{"formula": "C18H14N4O6Zn", "sg": "P-1", "xc": "r2SCAN+rVV10", "C45 [GPa]": 9.5, "C46 [GPa]": 0.4, "C56 [GPa]": 0.3}
{"formula": "HgAsP", "sg": "Cm", "xc": "r2SCAN+rVV10", "C11 [GPa]": 48.6, "C12 [GPa]": 15.2, "C13 [GPa]": 41.7, "C22 [GPa]": 128, "C23 [GPa]": 31.1, "C33 [GPa]": 102}
{"formula": "Al4PtRu3", "sg": "R-3m", "xc": "r2SCAN", "C11 [GPa]": 398, "C12 [GPa]": 136, "C13 [GPa]": 134, "C33 [GPa]": 394, "C44 [GPa]": 134, "C14 [GPa]": 4.5}
{"formula": "C8H5Mn2NO8", "sg": "P-1", "xc": "r2SCAN+rVV10", "C11 [GPa]": 66.1, "C12 [GPa]": 24.5, "C13 [GPa]": 22.7, "C22 [GPa]": 81.8, "C23 [GPa]": 25.0, "C33 [GPa]": 51.9}
{"formula": "Mg2Ca3", "sg": "P4/mbm", "xc": "r2SCAN", "C11 [GPa]": 36.3, "C12 [GPa]": 17.2, "C13 [GPa]": 20.2, "C33 [GPa]": 27.6, "C44 [GPa]": 19.0, "C66 [GPa]": 12.9}
{"formula": "VMnAl", "sg": "I4mm", "xc": "r2SCAN", "C11 [GPa]": 181, "C12 [GPa]": 62.3, "C13 [GPa]": 60.5, "C33 [GPa]": 202, "C44 [GPa]": 114, "C66 [GPa]": 122}
{"formula": "C12H14N4", "sg": "P-1", "xc": "r2SCAN+rVV10", "C11 [GPa]": 30.6, "C12 [GPa]": 9.1, "C13 [GPa]": 27.0, "C22 [GPa]": 48.8, "C23 [GPa]": 10.4, "C33 [GPa]": 37.3}
{"formula": "AgY3O6", "sg": "P-1", "xc": "r2SCAN", "C11 [GPa]": 235, "C12 [GPa]": 97.7, "C13 [GPa]": 114, "C22 [GPa]": 327, "C23 [GPa]": 89.2, "C33 [GPa]": 208}
{"formula": "4H-MnSrO3", "sg": "P6_3/mmc", "xc": "r2SCAN+U", "C11 [GPa]": 257, "C12 [GPa]": 80.5, "C13 [GPa]": 68.8, "C33 [GPa]": 314, "C44 [GPa]": 63.5}
{"formula": "C4H8Cl2O2Sn", "sg": "P21/c", "xc": "r2SCAN+rVV10", "C44 [GPa]": 5.2, "C55 [GPa]": 7.6, "C66 [GPa]": 4.3, "C15 [GPa]": 0.0, "C25 [GPa]": 0.7, "C35 [GPa]": 1.2}
{"formula": "Mg6PdSb2", "sg": "P-62m", "xc": "r2SCAN", "C11 [GPa]": 86.2, "C12 [GPa]": 47.1, "C13 [GPa]": 33.3, "C33 [GPa]": 81.8, "C44 [GPa]": 19.1}
{"formula": "Mo2CoIr5", "sg": "Amm2", "xc": "r2SCAN", "C11 [GPa]": 618, "C12 [GPa]": 182, "C13 [GPa]": 212, "C22 [GPa]": 626, "C23 [GPa]": 192, "C33 [GPa]": 580}